Calculated properties

Crystal  Symmetry  System  Method  Remark  Result
the reaction CoCp2* → Co(cyclo[CCHCHCHCH])(Cp)* + H* on Co/Si-terminated CoSi(100) precovered with 5.1 CH3 per nm²  -  1.56 nm² cell  rev-vdW-DF2  -  transition-state C–H bond length for the bond being broken 1.51 angstrom; imaginary frequency of the transition state (magnitude, rigid slab) 692 1/cm; q_ads(TS), net Bader charge 0.15 e; ZPE difference between transition state and initial state -0.11 eV
monoclinic HfO2  -  vacancy–H complex (V_O–H_i), O site with 3 Hf ligands, mean bond length 2.08 Å, net spin moment 0 μB when the charge is +1 and 1 μB when it is 0  HSE  one charge is never the lowest (negative U)  ΔQ in the one-dimensional configuration coordinate diagram (+1/0) 2.35 amu^½ Å; max. atomic displacement, +1/0 0.13 angstrom
the reaction MoF5* + Si* → MoF4* + SiF* on Mo/Si-terminated tetragonal MoSi2(110)  -  -  RPBE//rev-vdW-DF2  a much lower path may exist  activation barrier from reactants adsorbed at infinite separation 1.31 eV
SnO2 (P42/mnm) with I on 2.08% of the O sites (1.1×10²¹ cm⁻³)  -  periodic array of neutral dopants, at the undoped r2SCAN lattice, site symmetry m  r²SCAN  not checked against measurements; another form is close in energy, and other methods may prefer it  shift of the Fermi level relative to the conduction band edge due to spin-orbit coupling (rigid-band undoped host, same electron count) -0.001 eV
bare (10-10) β-Si3N4  -  surface Si atom (bonded to 3 N; 0.1 Å below the adsorbate-free surface's top heavy atom; one of 2 alike) beside intact adsorbed CO, 0.76 nm⁻² coverage  r²SCAN+rVV10  a bond of the surface opens  minimum bond distance r_min(Si–N) 1.63 angstrom; largest bonded Si–N distance 1.68 angstrom
SiC  F-43m  O on C's site at the Si core of the Lomer edge dislocation, Burgers vector 1/2⟨110⟩, line along ⟨110⟩, glide plane (001), core structure: 5/7 ring, one defect per 12.3 Å of line  HSE06 on r²SCAN geometries  not checked against measurements; the crystal between the cell's cores is strongly sheared  stable q (core site, EF − EV = Eg/2) 2 e; thermodynamically stable defect charge state in bulk, midgap Fermi level 2 e; (+2/+1) transition level above the bulk valence band maximum for the defect at the dislocation core 1.62 eV; (+1/0) transition level above the bulk valence band maximum for the defect at the dislocation core 1.89 eV; Fermi level above the bulk VBM at which the defect in the bulk changes between charge states +2 and +1 1.88 eV; Fermi level above the bulk VBM at which the defect in the bulk changes between charge states +1 and 0 2.18 eV
isolated slab of 8 cation layers cleaved from bulk α-Al2O3 (corundum, R-3c) along the (01-12) plane  -  (a, b, c) = (4.8, 4.8, 13.0) Å for indexing, 2:1 Cl-for-O exchange on both faces, 1 O replaced per face per 24 Å² cell  r²SCAN+rVV10  not checked against measurements  average bond distance of surface chlorine coordinated by 1 cation 2.19 angstrom; average Bader charge of surface Cl bonded to 1 cation -0.81 e; average bond length of 2-fold coordinated surface Cl 2.29 angstrom; mean QTAIM charge of surface Cl with 2 nearest-neighbour cations -0.81 e; average bond length of 3-fold coordinated surface O 1.83 angstrom; mean QTAIM charge of surface O with 3 nearest-neighbour cations -1.66 e
NV2  P-31m  vacancy-mediated migration of Au, replacing vanadium, with a vanadium-site vacancy as its partner  r²SCAN  not checked against measurements; the host rearranges differently round the pair and the lone vacancy  vacancy–solute binding energy, positive for attraction 1.09 eV
reaction cyclo[C(CH3)(NCH3)N(CH3)Si]* → SiC(CH3)(NCH3)2* on Ni/Si-terminated NiSi(010) (axes b < a < c)  -  -  optB88-vdW//rev-vdW-DF2  not checked against measurements; a bond is so stretched that an adsorbate may be little more than its pieces; the surface itself rearranges; a pose that displaces a surface atom is lower  reaction energy with each species adsorbed separately -0.05 eV
bismuth segregated at the Mo(110)∥Ru(0001) coincidence interface  -  one impurity atom per 1.05 nm², near-coincidence match of 15:16 surface cells, in-plane rotation 24.7°, misfit accommodated by straining the ruthenium 3% and 0.9%  r²SCAN  this method missed its lab check; an idealized interface, with no sites tried inside the Ru  Rice-Wang change in work of separation per solute atom, solute on the Ru fracture surface (negative if embrittling) -3.28 eV; ΔW_sep per unit area, solute staying with the Ru slab on separation -0.50 J/m2
the aqueous cleavage of the Al-P bond of AlCl2(H2O)-PH2 (a cluster model of AlP) by water  -  3 further explicit waters, in pure water, hydrolysis  ωB97M-V/C-PCM//B3LYP-D4  this method missed its lab check; the change with temperature is unreliable; the metal has fewer neighbors than in many solids, so may react far more easily than its film; the metal may hold too few waters; ωB97M-V's barriers on metals are below measured ones  log10(k_Eyring/s⁻¹) per bond at 80 °C in pure water 7.2; log10(k_Eyring/s⁻¹) per bond at 160 °C in pure water 7.4
bare (10-10)-oriented GaN surface  -  ordered monolayer of the thiol C11H24OS (R-SH → RS* + H*, R = 11-hydroxyundecyl, H* on a surface anion), 3.04 molecules per square nanometre, with 1 in the computational cell  optB88-vdW on rev-vdW-DF2 geometries  not checked against measurements  per-molecule reaction energy ΔEr (from the uncoated surface and gaseous reactant, ΔEr < 0 favorable) -4.08 eV
gas-phase dissociative electron attachment e⁻ + PGMEA → CH3OCH2CHCH3⁻ (as loosely held pieces) + OAc  -  parent molecule: 1-methoxy-2-propyl acetate  CCSD(T)//ωB97X-D3(BJ)  not checked against measurements  thermochemical threshold at 0 K 2.70 eV
amorphous InZnO_x (In/Zn = 1/1)  -  Zn atom (bonded to 4 O; 2.94 Å from the defect) at interstitial H (charge -1; as H on metal; nearest metals In at 1.8 Å, In at 2.7 Å, Zn at 2.9 Å, In at 2.9 Å and Zn at 3.5 Å)  r²SCAN  such values missed their lab check; a learned potential made the glass; the structure isn't a minimum in HSE06; usually not the lowest form at this charge  nuclear quadrupole coupling constant C_Q of ⁶⁷Zn 23.9 MHz; quadrupolar asymmetry parameter ηQ 0.63
C  Fd-3m  Nb on a lattice site, charge 0, spin 1/2, about D2d symmetry, nucleus: Nb with 12 C at 1.89 to 2.59 Å, part of the defect and with the most spin  PBEsol on HSE06 geometries  not checked against measurements  CQ(⁹³Nb) -58.7 MHz
a-InGaZnO (In:Ga:Zn = 3:2:1)  -  H atom (neighbours In at 1.84 Å (which has 4 O), In at 1.95 Å (5 O); nearest O at 2.53 and 2.68 Å) at an O vacancy holding one H (charge -1; as H on metal; the missing O was bonded to 4 In; nearest metals In at 1.9 Å, In at 2.1 Å, In at 2.4 Å, In at 2.9 Å and Ga at 3.5 Å)  HSE06 on r²SCAN geometries  such values missed their lab check, which had only other elements; a learned potential made the glass; it may ionize in a larger cell; metals trap two of the electrons, and in HSE06 such forms are almost never as stable as charge +1  ²H quadrupolar coupling constant (C_Q) 0.059 MHz; quadrupolar asymmetry parameter ηQ 0.22
copper (111) (clean starting surface, added hydrogen coverage 6.1 nm⁻²)  -  recoil ejection of CuH from the surface, whole CuH group kicked away from the surface along its normal, ligands shared with neighbours included, 9 Cu-Cu, 1 Cu-H and 2 H-Cu surface bonds, Cu 0.94 Å below the topmost atom, 0.66 nm² slab cell at 0 K, single trajectory, 5.365 eV recoil, fragment = kicked atoms and clinging ligands, less whatever has broken away  r²SCAN molecular dynamics  -  maximum backward pull on the departing fragment 2.21 eV/Å; vertical rise of the escaping fragment at the force maximum 1.94 angstrom
Q³ α-cristobalite SiO2(101) surface (4.9 SiOH nm⁻²)  -  band of the antisymmetric C-H stretch of CH3 bonded to N (the higher in wavenumber of 2 such; 4 modes per cell) at the reacting site after the step O-SiMe3* + SiH(NMe2)3 → O-SiH(NMe2)2* + SiMe3(NMe2) (earlier: SiMe3(NMe2) binds at O-H and loses NMe2 as HNMe2), A_cell = 1.6 nm²  r²SCAN+rVV10  such values missed their lab check in r2SCAN+rVV10; the product may have lower forms  intensity-weighted harmonic frequency ΣI_iω_i/ΣI_i 3103 1/cm; Morse-corrected vibrational frequency 2971 1/cm; harmonic wavenumber with deuterium substituted for hydrogen 2298 1/cm
bare Cu2O(111)  -  N atom (bonded to 2 C and Si, and to Cu of the surface) of intact adsorbed SiMe2(NMe2)2, coverage 0.81 per nm²  r²SCAN ΔSCF on r²SCAN+rVV10 geometries  not checked against measurements; another termination may be more stable; the surface is metastable, as it has a lower form  N 1s binding energy shift relative to N bonded to 2 C and one Si in gas-phase SiMe2(NMe2)2 1.28 eV; initial-state contribution to ΔEB(N 1s), referenced to the N site with one Si and 2 C neighbors in Si(CH3)2[N(CH3)2]2(g) 3.06 eV; relaxation part of the N 1s BE shift with respect to N bonded to 2 C and one Si in gas-phase BDMADMS -1.78 eV
pristine W(110) surface  -  reaction GaMe3 → GaMe2* + Me* (dissociative adsorption), lateral cell area of 1.13 nm²  r²SCAN+rVV10  not checked against measurements  ΔE_ads before reaction (negative if bound) -2.04 eV; ΔE_rxn from the separated reactants to the product -3.05 eV; product energy referenced to the separated reactants, at the energetically preferred site found -3.15 eV
2H-AlN  -  Se dopant on a N site, charge 0, spin 1/2, about Cs symmetry, nucleus: Al with 4 N at 1.90 to 1.92 Å and 1 Al at 2.64 Å, 2.64 Å from the atom with the most spin, mean of 2 alike  PBEsol on HSE06 geometries  the isotropic part lacks core polarization  a_iso(²⁷Al) 19.4 MHz; axial part b of the aluminum-27 hyperfine interaction (A∥ = A_iso + 2b) 7.38 MHz
short-circuited WN/wz-Al0.86B0.14N/WN heterostructure (W-terminated electrodes, all layers (0001)-oriented)  -  8 cation planes thick, ordered alloy with zigzag chains of the rarer cation, NiAs-type WN strained to fit the film, single domain, at the interface that the polarization points away from  r²SCAN+rVV10  not checked against measurements; the electrode is strained by up to 5.5%; an interface reacted  distance between the film's outermost cation plane and the first electrode plane 2.66 angstrom; first-layer buckling of the electrode 0.14 angstrom; Bader charge summed over the near half of the electrode, per interface area 4.26 e/nm²; average atoms-in-molecules (AIM) charge q(N) of the film's outermost nitrogen -2.14 e; max. height of film N above the film's terminating cation layer 1.04 angstrom
glassy Ga2O3  -  reaction Ga-O + HCl → Ga-Cl + H-O of one molecule with one Ga-O bond, lowest identified by screening such bonds  PBE0-D3(BJ) on r²SCAN+rVV10 geometries  the same calculation in r2SCAN+rVV10 missed its lab check on reaction energies; a learned potential made the glass; the search is unsure in glasses with a metal; the attacked bond doesn't fully break  reaction energy relative to the gas-phase molecule and the pristine glass (negative = exothermic) -1.65 eV
the aqueous cleavage of the W-N bond of WO2(OH)-NHWO2OH (a cluster model of the oxidised surface of a nitride of W) by acid hydrolysis with H3O⁺  -  3 further explicit waters, etchant at 1 mol/L, hydrolysis  ωB97M-V/SMD//B3LYP-D4  this method missed its lab check; includes the metal's uptake of water; the metal may hold too few waters; forms with a further bridge, which can be much lower, were left out  Eel(reactant complex) − Eel(separated reactants) -135.1 kJ/mol; TS electronic energy relative to free reactants (W-N bond breaking) -91.3 kJ/mol; electronic energy of the post-reaction complex with respect to the separated reactants -182.2 kJ/mol
amorphous Ga-Zn oxide (Ga:Zn = 1:1)  -  Zn atom (bonded to 4 O; 2.38 Å from the defect) at an O vacancy (charge +2; the missing O was bonded to 2 Ga and 2 Zn; nearest metals Ga at 2.2 Å, Zn at 2.4 Å, Zn at 2.5 Å, Ga at 2.6 Å and Ga at 3.2 Å)  HSE06 on r²SCAN geometries  such values missed their lab check; a learned potential made the glass  nuclear quadrupole coupling constant C_Q of ⁶⁷Zn -33.6 MHz
V_O–2H complex near the a-HfO2/a-SiO2 interface in model 2  -  depth in a-HfO2 = 0.3 Å, relative to interface 1  HSE  one site in one model; a metastable level; the passivant doesn't stay bonded at the defect; includes a wider rearrangement of the stack; an unsure charge correction; this method missed its lab check  Fermi level above the amorphous HfO2 VBM at which charge states +4 and +3 have equal formation energy 4.41 eV
Si diffusion along the Σ13 symmetric tilt grain boundary of bcc Mo with boundary plane (510) and tilt axis [001]  -  -  RPBE  the same calculation in r2SCAN missed its lab check; may depend on the cell's width  Ea along [1-50], with any defect formation energy included 3.98 eV; minimum activation energy over directions, referenced to bulk diffusion -1.47 eV; activation energy in the easiest direction minus the bulk value, plus the segregation energy -2.46 eV
Al(C2H5)3(ads) on RuAl(110) with Al/Ru termination  -  -  detailed balance with unit sticking on optB88-vdW//rev-vdW-DF2  the same calculation in rev-vdW-DF2 missed its lab check on binding energies  lg(k_des/s⁻¹) at T = 200 °C -4.9; lg(k_des/s⁻¹) at T = 300 °C -0.6; lg(k_des/s⁻¹) at T = 400 °C 2.4
a shorted capacitor of polar (Pca21) Hf0.5Zr0.5O2 (001) between W(110) electrodes  -  8 cation planes thick, ordered alloy, bcc W strained to fit the film, abrupt single-domain model, polarization counted from cubic fluorite, with 1/2 H added for each outermost cation at its top interface, at the bottom electrode  RPBE on r²SCAN+rVV10 geometries  the same calculation in r2SCAN+rVV10 missed its lab check; includes any change in the interface's bonding  n-type SBH difference between polarization states (away from minus toward the electrode) -0.47 eV
AlNTi2  P6_3/mmc  C interstitial, C kicks out one N and occupies its site, CH4 and H2 partial pressures of 1 bar each, neglecting compound formation  PBEsol on rescaled r²SCAN geometries  not checked against measurements; the lowest interstitial has a host atom off its site, which may take a high barrier to reach; in the undisturbed crystal it would dissolve less, bind to vacancies more strongly and perhaps move faster  log₁₀ solubility of C (C/host atomic ratio) at 100 °C -15.7; log₁₀ solubility of C (C/host atomic ratio) at 400 °C -6.3
Nb on the Hf sublattice at the 180° domain boundary on (100) in polar orthorhombic HfO2 (Pca2_1, No. 29)  -  tetragonal pattern reversed, polar layers in register, charge +1, defect at (0, 0, 0) in the non-polar parent cell, one defect per 51 Å² of wall  r²SCAN on r²SCAN+rVV10 geometries  not checked against measurements; uncorrected for its images' field, which can attract the wall  E_bind (defect–wall, positive when attractive) 0.096 eV; magnitude of the defect energy difference between the two domains 0.002 eV
the aqueous cleavage of the In-As bond of In(OH)2(H2O)-AsH2 (a cluster model of InAs) by water  -  6 further explicit waters, in pure water, hydrolysis  LC-ωPBE-D3(BJ)/SMD//B3LYP-D4  this method missed its lab check; the metal has fewer neighbors than in many solids, so may react far more easily than its film; the metal may hold too few waters; ωB97M-V's barriers on metals are below measured ones  Gibbs free energy barrier at 25 °C (largest rise from the reactants or any preceding minimum) 84.7 kJ/mol; log10(k_Eyring/s⁻¹) per bond at 25 °C in pure water -2.1